Calculated properties

Calculations on TaNbMo2P4 in P3m1, no. 156 with DFT (LDA) yield a D(E) averaged from about 0.4 eV below to about 0.4 eV above EF of 0.410 states/eV per atom.

Calculations on SrMnIrP2 in I-4m2, no. 119 with r2SCAN+SOC yield a D(E) averaged from about 0.2 eV below to about 0.2 eV above EF of 0.509 states/eV per atom.

Calculations on ThPtIn (10-10) in P-62m, no. 189 (film thickness 6.5 Å) with N12 (remark: doubtful: it includes the strain energy of another functional's geometry) yield a surface formation energy of 1.62 J m⁻².

With hybrid DFT (HSE06), we obtain for SrLaAuGe in F-43m (remark: doubtful: it includes the strain energy of another functional's geometry) a formation energy per atom of -0.75 eV/atom.

Calculations on an ultrathin sheet of ZrSHCl in R3m, no. 160 (thickness 1 layer) with mBEEF yield a conduction-band effective mass of 2.83 m_e.

Calculations on a substitutional Au impurity at the Pd site (next to 8 Pd and 4 Ti) in ScTiPd6 in P4/mmm, no. 123 (site fraction 1/24) with PET-OMat-S (machine-learned potential) yield a ΔE_sub of 0.15 eV.

With DFT (r2SCAN), we obtain for FeCo3Pd2 in P-3m1, no. 164 a D(E) averaged from about 0.2 eV below to about 0.2 eV above EF of 0.773 states/eV per atom, an electron spin polarization in an energy window around EF of -65.02 % and a largest atomic spin magnetic moment of 2.996 Bohr magnetons.

With DFT (r2SCAN), we obtain for Co7Cu3 in P-6m2 (remark: doubtful: it includes the strain energy of another functional's geometry) a formation energy per atom of 0.08 eV/atom.

With hybrid DFT (HSE06), we obtain for TaMoC2 in P4/mmm, no. 123 a theoretical Eg of 0.00 eV.

Calculations on a substitutional Cl impurity at the Te site in stannite-type Cu2HgSnTe4 (site fraction 1/16) with DFT (LDA) (remark: doubtful: it includes the strain energy of another functional's geometry) yield a ΔE_sub of -0.41 eV.

Calculations on a substitutional Ge impurity at the Sn site in Rh7Sn in Fm-3m, no. 225 (site fraction 1/4) with DFT (r2SCAN) yield a unit-cell edge length a of 7.690 Å, an average bond length at the dopant site (12 nearest neighbors) of 2.676 Å and a relative change in volume per atom of -1.091 %.

Calculations on V4Ru3Co in P4/mmm, no. 123 with PBEsol+DMFT yield a highest long-lived on-site d-electron moment in the paramagnetic (PM) phase of 0.862 Bohr magnetons and a maximum short-time (τ = 0) d-shell moment of 1.917 Bohr magnetons.

With DFT (LDA), we obtain for a substitutional Au impurity at the Si site in low quartz (silica) (x_Au = 8.33%) a total spin moment ms of the cell of 1 Bohr magnetons and a largest atomic spin magnetic moment of 0.189 Bohr magnetons.

Calculations on the (100) surface of LaPtAuSi2 in P4/nmm (6.5 Å film) with DFT (PBEsol) yield a D(E) averaged from about 0.2 eV below to about 0.2 eV above EF of 0.580 states/eV per atom.

Calculations on a neutral Mg vacancy in MgRuSi4 in Fmmm (24-atom cell, from the pure elements) with DFT (LDA) (remark: doubtful: it includes the strain energy of another functional's geometry) yield an energy of formation of 1.42 eV.

With hybrid DFT (HSE06), we obtain for a substitutional Sn impurity at the Al site (site 1 of 4) in InAl4P2As3 in Imm2, no. 44 (site fraction 1/12) (remark: doubtful: it includes the strain energy of another functional's geometry) a ΔE_sub of 2.33 eV.

With DFT (PBEsol), we obtain for the (100) surface of V2MnPd6 in C2/m (8.1 Å film) (remark: doubtful) a surface formation energy of 2.18 J m⁻².

With DFT (r2SCAN), we obtain for HfTa5Mo4 (110) in P4/mmm, no. 123 (film thickness 9.1 Å) a D(E) averaged from about 0.2 eV below to about 0.2 eV above EF of 0.769 states/eV per atom.

With LAK, we obtain for the (111) surface of Cs2PoI6 in Fm-3m (20.3 Å film) (remark: doubtful: it includes the strain energy of another functional's geometry) a surface formation energy of 0.09 J m⁻².

With DFT (PBEsol), we obtain for CoAg2Cu3 in P-3m1, no. 164 a magnetic moment per atom of 0.26 μ_B/atom.

With WC, we obtain for a substitutional Hf impurity at the Ti site in TiRhCuSn in F-43m, no. 216 (site fraction 1/8) a theoretical energy separation between the highest filled and lowest empty states of 0.000 eV.

Calculations on a substitutional S impurity at the P site in Be2Sn2PAs3 in C2, no. 5 (site fraction 1/6) with DFT (r2SCAN) yield a theoretical largest gap near EF of 0.932 eV and a theoretical energy separation between the highest filled and lowest empty states of 0.000 eV.

With DFT (LDA), we obtain for Ni5Cu (101) in P4/mmm, no. 123 (film thickness 4.8 Å) a magnetic moment per atom of 0.54 μ_B/atom.

With HSEsol, we obtain for the (010) surface of Y2ScAlN4 in C2/m (4.9 Å film) a CBM depth below vacuum of 2.36 eV.